Calculations on the band of the Si-H stretch of SiH bonded to three Si (2 modes per cell) beside the reacting site before the step SiHCl3(g) → SiHCl2* + Cl* (at two bonded surface atoms (bare Ge and bare Ge)) on otherwise H-covered Si(110) (1.3 nm² cell) with rev-vdW-DF2 (remark: not checked against measurements) yield an infrared intensity (per cell, field normal to the surface) of 15 km/mol. Calculations on a Nb-for-Ca substitution in fluorite calcium fluoride (dopant-favourable growth limit, (Δμ_Nb, Δμ_Ca) = (0, -4.25) eV with respect to the elements) with r²SCAN with HSE06 band edges (remark: an unsure finite-size correction; not checked against measurements) yield a formation energy with Fermi level at valence band top (charge +3) of -13.28 eV. Calculations on solute Os atoms in scandium trialuminide (Al₃Sc) [Pm3̄m] (chemical-potential range limited by precipitation of the pure elements or by vacancies forming spontaneously, without other compounds as competing phases) with RPBE on r²SCAN geometries (remark: the same calculation in r2SCAN missed its lab check) yield an equilibrium activation energy of diffusion by Al vacancies, from its most stable site (Al-rich) of 3.45 eV and an equilibrium activation energy of diffusion by Al vacancies, from its most stable site (Sc-rich) of 2.87 eV. Calculations on the B(OH)₂-OSi(OH)₃ + HF₂⁻ reaction in water (B–O cleavage, borosilicate glass cluster model) (no additional explicit waters, 1 M etchant, associative pathway) with r²SCAN-D4/SMD//B3LYP-D4 (remark: this method missed its lab check; with so few waters the separated reactants lie too high, so the etchant seems too reactive) yield a Gibbs energy of the reactant complex relative to the separated reactants (25 °C) of -19.7 kJ/mol, a Gibbs energy of the first transition state relative to the separated reactants (B-F forms and H transfer, 25 °C) of 14.3 kJ/mol, a Gibbs energy of the intermediate relative to the separated reactants (adduct, 25 °C) of -17.8 kJ/mol, a Gibbs energy of the second transition state relative to the separated reactants (B-O breaks and H transfer, 25 °C) of 37.3 kJ/mol and a Gibbs energy of the product complex relative to the separated reactants (25 °C) of -33.3 kJ/mol. Calculations on the aqueous cleavage of the W-O bond of WO2(OH)-OWO2OH (a cluster model of WO3) by HF2⁻ (6 further explicit waters, etchant at 1 mol/L, a path on which the metal first binds the new group) with ωB97M-V/C-PCM//B3LYP-D4 (remark: this method missed its lab check; includes the metal's uptake of water; the metal may hold too few waters; forms with a further bridge, which can be much lower, were left out) yield a Gibbs energy of the reactant complex relative to the separated reactants (25 °C) of -126.2 kJ/mol, a Gibbs energy of the first transition state relative to the separated reactants (W-F forms and H transfer, 25 °C) of -104.0 kJ/mol, a Gibbs energy of the first intermediate relative to the separated reactants (with the bond whole and a new group other than water on the metal, 25 °C) of -142.7 kJ/mol, a Gibbs energy of the second transition state relative to the separated reactants (W-F forms and H transfer, 25 °C) of -116.9 kJ/mol, a Gibbs energy of the second intermediate relative to the separated reactants (with the bond whole and a new group other than water on the metal, 25 °C) of -164.4 kJ/mol and a Gibbs energy of the third transition state relative to the separated reactants (W-O breaks, 25 °C) of -98.5 kJ/mol. With r²SCAN+rVV10 with HSE06 band edges, we obtain for Pt on Mo's site in 2H-MoTe2 [P63/mmc] (with the pure elements as reservoirs) (remark: not checked against measurements) a formation energy with Fermi level in mid gap of 2.00 eV and a most stable charge with Fermi level in mid gap of 0.00 e. With LDA, we obtain for Hf₀.₂₅Zr₀.₇₅O₂:Ga (Pca2₁, 12.5% cation-site substitution, 3.12% of O sites vacant for charge balance) (stress-free, one Zr₂₁Hf₇Ga₄O₆₂ SQS, most favourable unconstrained ferroelectric reversal path identified in a cell of 32 f.u.) (remark: not checked against measurements; the polar phase is strongly distorted) a switching barrier of 61.3 meV per formula unit. With r2SCAN, we obtain for a Zn atom (bonded to 4 O; 3.31 Å from the defect) at an O vacancy (charge +2; the missing O was bonded to 1 Ga and 2 Zn; nearest metals Zn at 2.2 Å, Zn at 2.3 Å, Ga at 2.7 Å, Ga at 3.1 Å and Zn at 3.3 Å) in amorphous gallium zinc oxide with an atomic Ga:Zn ratio of 1:5 (remark: not checked against measurements; a learned potential made the glass; includes a lasting rearrangement of the glass; without the cell's charged background, about 0.2 eV higher per unit of positive charge; with the core hole its sign may differ) an initial-state Zn 1s binding-energy shift (relative to its element's mean in the defect-free film) of 0.32 eV and an initial-state Zn 1s binding-energy shift (relative to the same atom without the defect) of 0.03 eV. With PBE0-D3(BJ) on r²SCAN+rVV10 geometries, we obtain for the reaction Sr-O + HCl → Sr-Cl + H-O of one molecule with one Sr-O bond in amorphous SrTiO3 (at one 2.48 Å bond picked as typical, with the attacked Sr bonded to 6 O, and the leaving O to 1 Ti and 3 Sr at angles of 99°, 110° and 149° to the bond) (remark: the same calculation in r2SCAN+rVV10 missed its lab check on reaction energies; a learned potential made the glass; other bonds change too; the search is unsure in glasses with a metal; the molecule falls apart with no barrier; the attacked bond doesn't fully break) a reaction energy (from the free gas and the empty glass, negative if favourable) of -0.41 eV. With HSE06, we obtain for Te on O's site in bixbyite In2O3 [Ia-3] (net spin 0 μB at charge +6 and 1 μB at charge +5, in a metastable form at charge +6) (remark: it has rearranged away from the named sites; a lower state was found; one charge is never the lowest (negative U); an unsure charge correction; one vibration describes it poorly; from an extrapolated curve; such barriers missed their lab check, and real ones can be far lower) a classical capture barrier from the configuration-coordinate curves (electron capture at charge +6) of 0.12 eV and a Marcus capture barrier (electron capture at charge +6) of 0.04 eV. With DD-RSH-CAM, we obtain for a Cr-for-B substitution in c-boron phosphide (remark: unreliable, as a larger cell changes the relaxation energy greatly; this method missed its lab check on levels) a relaxation energy (electron capture at charge +1) of 0.28 eV. With ωB97M-V with measured sublimation enthalpies and rev-vdW-DF2's formation energy of the solid, we obtain for the reaction Co(acac)2(g) + Si2H6(g) → CoSi2(s) + 6/5 CH2CCCCH2(g) + 4 CO(g) + 38/5 H2(g) (acac: acetylacetonate) (remark: this method missed its lab check) a reaction enthalpy at 298 K of 7.27 eV. Calculations on an O vacancy with added N near the interface of amorphous Al2O3 on amorphous InGaZnO4 (5.1 Å into the amorphous Al2O3 from interface 2) with HISS (remark: one site in one model; includes a wider rearrangement of the stack; a lower structure may be missing; the defect moves or rebonds away from this site; a nearby site is lower; a lower state of another sort isn't counted; an unsure charge correction; not checked against measurements) yield a binding energy (positive if bound) relative to a free N atom (Fermi level at mid-gap of amorphous InGaZnO4) of 3.66 eV. Calculations on an O-for-N substitution in 2H-aluminum nitride (overall spin moment 0 μB when the defect charge is +1, 1 μB when it is 0) with r²SCAN + one-dimensional multiphonon theory with HSE06 coupling (remark: one charge is never the lowest (negative U); from an extrapolated curve; such values missed their lab check badly, and real capture can be far faster) yield a direct multiphonon capture cross-section at 300 K (electron capture at charge +1) of 2e-15 cm². With harmonic transition-state theory on RPBE//rev-vdW-DF2, we obtain for the reaction Rh(MeCp)(chd)* → Rh(cyclo[C(CH2)CHCHCHCH])(chd)* + H* on Rh(100) (chd: 1,3-cyclohexadiene) (remark: an adsorbate's ring lies on the surface, and has nearly left its metal) a log10 of the backward rate constant in s⁻¹ (300 °C, per site at unit coverages) of -6.5. With PW6B95-D3(BJ)//ωB97X-D3(BJ), we obtain for the bimolecular gas-phase insertion step SiCl₂ + RuF₅ → Ru(SiCl₂F)F₄ (remark: the same calculation in ωB97M-V missed its lab check on transition metals' reaction enthalpies; a species has a lower, rearranged form) a reaction enthalpy at 298 K of -422.5 kJ/mol. With rev-vdW-DF2, we obtain for C2H5 adsorbed on Mo(110) precovered with 2.3 acac per nm² (1.75 nm² cell, acac: acetylacetonate) (remark: the layer has a lower arrangement that the search missed) a net Bader charge on the adsorbate of -0.53 e, a work function change on adsorption of -0.22 eV and a highest harmonic wavenumber of the adsorbate of 3017 cm-1. With r2SCAN, we obtain for a defect pair of a N-for-C substitution and antisite C on the Si sublattice in 4H-silicon carbide (most stable configuration of each charge state) (remark: not checked against measurements) a transition level above valence band (+1/0) of 1.34 eV, a pressure coefficient of the transition level's height above the valence band (+1/0) of 7 meV/GPa and a pressure coefficient of the transition level's depth below the conduction band (+1/0) of -5 meV/GPa. With DD-r²SCAN, we obtain for a Tc-for-In substitution in zincblende indium(III) phosphide [F4̄3m] (overall spin moment 1 μB when the defect charge is +1, 0 μB when it is 0) (remark: such values missed their lab check) a relaxation energy (charge +1, from the geometry of charge 0) of 0.10 eV, a Huang Rhys factor (charge +1, from the geometry of charge 0) of 4.5, an effective phonon energy (charge +1, along the +1/0 configuration coordinate) of 18 meV, a relaxation energy (charge 0, from the geometry of charge +1) of 0.10 eV, a Huang Rhys factor (charge 0, from the geometry of charge +1) of 4.5 and an effective phonon energy (charge 0, along the +1/0 configuration coordinate) of 18 meV. With HSE06, we obtain for a vacancy of O next to a vacancy of O in ZrSiO4 [I41/amd] (charge -1, spin 1/2, about C2 symmetry, nucleus: O with 1 Si at 1.61 Å and 2 Zr at 2.21 to 2.24 Å, 2.24 Å from the atom with the most spin, mean of 2 alike) (remark: this charge is never the stable one; the sign means little, as η is near 1) a quadrupole coupling eQVzz/h of ¹⁷O of 2.82 MHz and a field-gradient asymmetry η of 0.99. With TASK on r²SCAN+rVV10 geometries, we obtain for a shorted capacitor of polar (Pca21) Hf0.5Zr0.5O2 (001) between Ta-ended TaN(111) electrodes (8 cation planes thick, ordered alloy, rock-salt TaN strained to fit the film, abrupt single-domain model, polarization counted from cubic fluorite, with 1 O removed for each outermost cation at its top interface, at the top electrode) (remark: the same calculation in r2SCAN+rVV10 missed its lab check; an electrode reconstructed; includes any change in the interface's bonding) a change in the electron barrier on polarization switching (pointing away from the electrode minus toward it) of 1.26 eV. With LDA, we obtain for ZrO₂:Eu (Pca2₁, 12.5% cation-site substitution, 3.12% of O sites vacant for charge balance) (zero stress, single Zr₂₈Eu₄O₆₂ SQS, single domain, axis 1 ∥ long axis, axis 3 ∥ P (fluorite reference)) (remark: not checked against measurements; a more distorted form of the stress-free polar phase is lower) a piezoelectric constant e31 of 4.28 C/m², a piezoelectric constant e32 of -0.65 C/m², a piezoelectric constant e15 of 0.22 C/m² and a piezoelectric constant e24 of 1.05 C/m². With r²SCAN+rVV10, we obtain for an N atom (bonded to 2 C and Si, and to Ru of the surface) of intact adsorbed SiH2(NEt2)2 on Ru(0001) with a quarter monolayer of atomic oxygen adsorbed at hcp hollows in a (2×2) arrangement (coverage 0.57 × 10¹⁴ cm⁻²) (remark: partly dissociated, with a bond stretched by over 18%; at best metastable, as a reacted form is lower; a bond of the surface opens) a shortest bond length N-C of 1.48 Å, a longest bond length N-C of 1.49 Å, a bond length N-Si of 1.80 Å, a bond length N-Ru (to the surface) of 2.42 Å and a height above the adsorbate-free surface's top heavy atom of 1.3 Å. With LDA, we obtain for B1 MgO with 8 substitutional Be on the Mg sublattice per 16-formula-unit supercell (single stress-free SQS, space group P1, pseudocubic axes a ≤ b ≤ c, single-domain response at 0 K and constant strain) (remark: the same calculation in r2SCAN+rVV10 missed its lab check; the rock-salt cell is probably only metastable; the rock-salt cell is far from its ideal form; r2SCAN+rVV10 misses the rise in permittivity seen in real (Be,Mg)O films) a mean static permittivity of 9.08, a static permittivity along a of 9.47, a static permittivity along b of 8.60 and a static permittivity along c of 9.17.